When tetragonal CdZn$_4$Se$_5$ in No. 119 (-3% uniaxial strain along [001]) is calculated with PBE, the lattice parameter along the a axis is 4.160 angstrom, the c-axis lattice parameter is 28.41 angstrom, the density is 5.195 g/cm3, the average nearest-neighbor distance is 2.503 angstrom, the shortest Zn–neighbor distance in the first coordination shell is 2.483 angstrom and the maximum first-shell bond length around zinc is 2.490 angstrom.